{"formula": "Mg5Tl2", "sg": "Ibam", "case": "r2SCAN structure, axes c < a < b", "xc": "PBEsol", "Sharvin conductance per unit area through the (001) plane [×10¹⁵ S/m²]": 0.475, "Sharvin conductance per unit area through the (100) plane [×10¹⁵ S/m²]": 0.464, "Sharvin conductance per unit area through the (010) plane [×10¹⁵ S/m²]": 0.510, "Sharvin conductance per unit area through the (110) plane [×10¹⁵ S/m²]": 0.486, "Sharvin conductance per unit area through the (101) plane [×10¹⁵ S/m²]": 0.486, "Sharvin conductance per unit area through the (011) plane [×10¹⁵ S/m²]": 0.479}
{"formula": "CaGe2Rh2", "sg": "I4/mmm", "case": "at the r2SCAN equilibrium geometry", "xc": "LAK", "Sharvin conductance per unit area through the (001) plane [×10¹⁵ S/m²]": 0.486, "Sharvin conductance per unit area through the (100) plane [×10¹⁵ S/m²]": 0.368, "Sharvin conductance per unit area through the (110) plane [×10¹⁵ S/m²]": 0.368, "Sharvin conductance per unit area through the (101) plane [×10¹⁵ S/m²]": 0.392, "Sharvin conductance per unit area through the (111) plane [×10¹⁵ S/m²]": 0.376}
{"formula": "LaSn", "sg": "Cmcm", "case": "relaxed using the r2SCAN functional, c the shortest axis and b the longest", "xc": "LAK", "Sharvin conductance per unit area through the (111) plane [×10¹⁵ S/m²]": 0.382}
{"formula": "CaSn", "sg": "Cmcm", "case": "relaxed using the r2SCAN functional, c the shortest axis and b the longest", "xc": "r2SCAN + spin-orbit coupling", "Sharvin conductance per unit area through the (111) plane [×10¹⁵ S/m²]": 0.258}
{"formula": "Ti2Pd3", "sg": "Cmcm", "case": "r2SCAN structure, axes c < b < a", "xc": "LAK", "Sharvin conductance per unit area through the (001) plane [×10¹⁵ S/m²]": 0.469, "Sharvin conductance per unit area through the (100) plane [×10¹⁵ S/m²]": 0.362, "Sharvin conductance per unit area through the (010) plane [×10¹⁵ S/m²]": 0.455, "Sharvin conductance per unit area through the (110) plane [×10¹⁵ S/m²]": 0.449, "Sharvin conductance per unit area through the (101) plane [×10¹⁵ S/m²]": 0.465, "Sharvin conductance per unit area through the (011) plane [×10¹⁵ S/m²]": 0.471}
{"formula": "MoPt2", "sg": "Immm", "case": "r²SCAN geometry, a < b < c setting", "xc": "PBEsol", "remark": "the lattice has imaginary phonons at 295 K in one or more functionals", "Sharvin conductance per unit area through the (111) plane [×10¹⁵ S/m²]": 1.07}
{"formula": "Hg4Ni", "sg": "Im-3m", "case": "at the r2SCAN equilibrium geometry", "xc": "LAK", "Sharvin conductance per unit area through the (001) plane [×10¹⁵ S/m²]": 0.276, "Sharvin conductance per unit area through the (110) plane [×10¹⁵ S/m²]": 0.294, "Sharvin conductance per unit area through the (111) plane [×10¹⁵ S/m²]": 0.312}
{"formula": "Rh3Ti", "sg": "Pm-3m", "xc": "r²SCAN", "remark": "not checked against measurements", "Sharvin conductance per unit area through the (001) plane [×10¹⁵ S/m²]": 1.06, "Sharvin conductance per unit area through the (110) plane [×10¹⁵ S/m²]": 1.04, "Sharvin conductance per unit area through the (111) plane [×10¹⁵ S/m²]": 1.06, "average Sharvin conductance per unit area over all plane orientations [×10¹⁵ S/m²]": 1.05}
{"formula": "GeMoZr", "sg": "Pnma", "case": "r²SCAN geometry, b < a < c setting", "xc": "HSE06", "Sharvin conductance per unit area through the (111) plane [×10¹⁵ S/m²]": 0.272}
{"formula": "Ge2Rh2Sr", "sg": "I4/mmm", "case": "at the r2SCAN equilibrium geometry", "xc": "LAK", "Sharvin conductance per unit area through the (001) plane [×10¹⁵ S/m²]": 0.402, "Sharvin conductance per unit area through the (100) plane [×10¹⁵ S/m²]": 0.319, "Sharvin conductance per unit area through the (110) plane [×10¹⁵ S/m²]": 0.318, "Sharvin conductance per unit area through the (101) plane [×10¹⁵ S/m²]": 0.345, "Sharvin conductance per unit area through the (111) plane [×10¹⁵ S/m²]": 0.326}
{"formula": "MgPd5P", "sg": "P4/mmm", "xc": "PBEsol", "remark": "not checked against measurements", "Sharvin conductance per unit area through the (001) plane [×10¹⁵ S/m²]": 0.455, "Sharvin conductance per unit area through the (100) plane [×10¹⁵ S/m²]": 0.341, "Sharvin conductance per unit area through the (110) plane [×10¹⁵ S/m²]": 0.368, "Sharvin conductance per unit area through the (101) plane [×10¹⁵ S/m²]": 0.413, "Sharvin conductance per unit area through the (111) plane [×10¹⁵ S/m²]": 0.409, "average Sharvin conductance per unit area over all plane orientations [×10¹⁵ S/m²]": 0.417}
{"formula": "FeSi-type RhSn", "case": "at the r2SCAN equilibrium geometry", "xc": "LAK", "Sharvin conductance per unit area through the (001) plane [×10¹⁵ S/m²]": 0.150, "Sharvin conductance per unit area through the (110) plane [×10¹⁵ S/m²]": 0.152, "Sharvin conductance per unit area through the (111) plane [×10¹⁵ S/m²]": 0.153}
{"formula": "ZrP2", "sg": "Pnma", "case": "r2SCAN structure, axes b < a < c", "xc": "LAK", "Sharvin conductance per unit area through the (001) plane [×10¹⁵ S/m²]": 0.0866, "Sharvin conductance per unit area through the (100) plane [×10¹⁵ S/m²]": 0.174, "Sharvin conductance per unit area through the (010) plane [×10¹⁵ S/m²]": 0.144, "Sharvin conductance per unit area through the (110) plane [×10¹⁵ S/m²]": 0.157, "Sharvin conductance per unit area through the (101) plane [×10¹⁵ S/m²]": 0.153, "Sharvin conductance per unit area through the (011) plane [×10¹⁵ S/m²]": 0.142}
{"formula": "NiScSn", "sg": "Pnma", "case": "r²SCAN geometry, b < a < c setting", "xc": "PBEsol", "Sharvin conductance per unit area through the (111) plane [×10¹⁵ S/m²]": 0.464}
{"formula": "IrSiTa", "sg": "Pnma", "case": "r²SCAN geometry, b < a < c setting", "xc": "HSE06", "Sharvin conductance per unit area through the (111) plane [×10¹⁵ S/m²]": 0.162}
{"formula": "IrLaSi", "sg": "P213", "case": "at the r2SCAN equilibrium geometry", "xc": "HSE06", "Sharvin conductance per unit area through the (001) plane [×10¹⁵ S/m²]": 0.204, "Sharvin conductance per unit area through the (110) plane [×10¹⁵ S/m²]": 0.218, "Sharvin conductance per unit area through the (111) plane [×10¹⁵ S/m²]": 0.227}
{"formula": "InNi2Y2", "sg": "P4/mbm", "case": "at the r2SCAN equilibrium geometry", "xc": "HSE06", "Sharvin conductance per unit area through the (001) plane [×10¹⁵ S/m²]": 0.447, "Sharvin conductance per unit area through the (100) plane [×10¹⁵ S/m²]": 0.322, "Sharvin conductance per unit area through the (110) plane [×10¹⁵ S/m²]": 0.342, "Sharvin conductance per unit area through the (101) plane [×10¹⁵ S/m²]": 0.448, "Sharvin conductance per unit area through the (111) plane [×10¹⁵ S/m²]": 0.449}
{"formula": "orthorhombic NiSiTi", "case": "r²SCAN geometry, b < a < c setting", "xc": "LAK", "Sharvin conductance per unit area through the (001) plane [×10¹⁵ S/m²]": 0.0585, "Sharvin conductance per unit area through the (100) plane [×10¹⁵ S/m²]": 0.0565, "Sharvin conductance per unit area through the (010) plane [×10¹⁵ S/m²]": 0.0801, "Sharvin conductance per unit area through the (110) plane [×10¹⁵ S/m²]": 0.0764, "Sharvin conductance per unit area through the (101) plane [×10¹⁵ S/m²]": 0.0574, "Sharvin conductance per unit area through the (011) plane [×10¹⁵ S/m²]": 0.0769}
{"formula": "As2NaSn2", "sg": "R-3m", "case": "at the r2SCAN equilibrium geometry", "xc": "r²SCAN", "remark": "without dispersion, so weakly bound layers or chains may lie too far apart", "Sharvin conductance per unit area through the (0001) plane [×10¹⁵ S/m²]": 0.157, "Sharvin conductance per unit area through the (10-10) plane [×10¹⁵ S/m²]": 0.236, "Sharvin conductance per unit area through the (11-20) plane [×10¹⁵ S/m²]": 0.240, "Sharvin conductance per unit area through the (10-11) plane [×10¹⁵ S/m²]": 0.233}
{"formula": "La2Zn5Sn", "sg": "Cmcm", "case": "r2SCAN structure, axes a < c < b", "xc": "r²SCAN", "Sharvin conductance per unit area through the (001) plane [×10¹⁵ S/m²]": 0.258, "Sharvin conductance per unit area through the (100) plane [×10¹⁵ S/m²]": 0.355, "Sharvin conductance per unit area through the (010) plane [×10¹⁵ S/m²]": 0.200, "Sharvin conductance per unit area through the (110) plane [×10¹⁵ S/m²]": 0.348, "Sharvin conductance per unit area through the (101) plane [×10¹⁵ S/m²]": 0.340, "Sharvin conductance per unit area through the (011) plane [×10¹⁵ S/m²]": 0.249}
{"formula": "cuprostibite (dicopper antimonide)", "xc": "HSE06", "remark": "not checked against measurements", "Sharvin conductance per unit area through the (001) plane [×10¹⁵ S/m²]": 0.545, "Sharvin conductance per unit area through the (100) plane [×10¹⁵ S/m²]": 0.686, "Sharvin conductance per unit area through the (110) plane [×10¹⁵ S/m²]": 0.675, "Sharvin conductance per unit area through the (101) plane [×10¹⁵ S/m²]": 0.639, "Sharvin conductance per unit area through the (111) plane [×10¹⁵ S/m²]": 0.646, "average Sharvin conductance per unit area over all plane orientations [×10¹⁵ S/m²]": 0.634}
{"formula": "KNi2In9", "sg": "P6/mmm", "case": "r2SCAN structure", "xc": "r²SCAN", "Sharvin conductance per unit area through the (0001) plane [×10¹⁵ S/m²]": 0.378, "Sharvin conductance per unit area through the (10-10) plane [×10¹⁵ S/m²]": 0.283, "Sharvin conductance per unit area through the (11-20) plane [×10¹⁵ S/m²]": 0.281, "Sharvin conductance per unit area through the (10-11) plane [×10¹⁵ S/m²]": 0.367}
{"formula": "AgBa", "sg": "Pnma", "case": "relaxed using the r2SCAN functional, b the shortest axis and a the longest", "xc": "LAK", "Sharvin conductance per unit area through the (111) plane [×10¹⁵ S/m²]": 0.253}
{"formula": "D019 Ir3W", "sg": "P63/mmc", "case": "at the r2SCAN equilibrium geometry", "xc": "HSE06", "Sharvin conductance per unit area through the (0001) plane [×10¹⁵ S/m²]": 0.717, "Sharvin conductance per unit area through the (10-10) plane [×10¹⁵ S/m²]": 0.610, "Sharvin conductance per unit area through the (11-20) plane [×10¹⁵ S/m²]": 0.605, "Sharvin conductance per unit area through the (10-11) plane [×10¹⁵ S/m²]": 0.743}